crystal	space group	system	method	remark	result	experiment
CsRbAgInCl6	F-43m	-	GGA-PBEsol	-	heat of formation -1.4 eV atom⁻¹	-
HfSi	Cmcm	-	GGA-PBEsol	-	density of states within about 0.4 eV of the Fermi energy 0.483 states/eV per atom	-
VFeB	Pmma	-	GGA-PBE	-	lattice parameter a 9.930 Å; unit-cell parameter b 2.978 Å; lattice parameter c 5.794 Å	-
GeSc2S2Te2	-	2D form	GGA-PBEsol	doubtful	work function 5.3 eV	-
ordered Mo0.25W0.75Se2	-	2D form, isotropic in-plane strain of +2%	HSE06@PBE	-	E_vac − E_CBM 3.7 eV	-
rock-salt AlN	-	-	DFT-LDA	-	compression modulus 267 GPa	bulk modulus 221 GPa (rocksalt)
Pb4Sn3Se7	R-3m	R-3m order with 29% unlike pairs	GGA-PBE	doubtful: it includes the strain energy of another functional's geometry	configurational energy relative to the ordered R-3m structure containing 43% unlike pairs -0.541 meV per atom	-
Sr2LaNbO6	Pmm2	ε_biax = -1.5% in the (001) plane	GGA-PBEsol	-	electron effective mass m* 0.55 m0	-
face-centered cubic Co	-	+1% [111] uniaxial strain	GGA-PBE	-	lattice parameter a 3.530 Å; mass density 8.903 g/cm^3; average nearest-neighbor distance ⟨d_NN⟩ 2.486 Å; minimum first-shell distance around Co 2.486 Å; maximum distance from Co to its first-shell neighbors 2.506 Å; average transverse strain -0.211 %	unstrained Co (fcc (β), Fm-3m): a = 3.55 Å (293 K); unstrained Co (β, fcc (A1), Fm-3m): density 8.7 g/cm³ (291 K)
MgScGaSnN4	Pm	(100) in-plane biaxial strain of +3.6%, no out-of-plane cell relaxation	HSE06+D3(BJ)-ATM	-	theoretical electronic band gap 2.1 eV	-
ordered Sn0.2Si0.3Ge0.5	I-4m2	-0.8% [110] uniaxial strain	SevenNet-l3i5 (machine-learned potential)	-	V/N 25 Å3/atom	-
FeAs2	Pnnm	-	B3LYP	-	theoretical electronic band gap 1.7 eV	band gap 0.22 eV (marcasite/loellingite type, thermal gap, from slope Eg/2kT, intrinsic above 170 K, resistivity vs temperature)